Calculated properties

formula & symmetry & theory & remark & result \\
\hline
Cs6Cu3MnTa2Se4S8 & Fddd, orthorhombic & r²SCAN & the magnetic order is undecided & net magnetic moment μ 0.00 μB per atom \\
KGaGeSe4 & I-4 & r2SCAN+rVV10 & - & bulk modulus B 21 GPa \\